DFT results

Calculations on CoO4Sr2Zn (P3_121, no. 152) with r2SCAN+U yield an energy of formation of -2.2 eV per atom.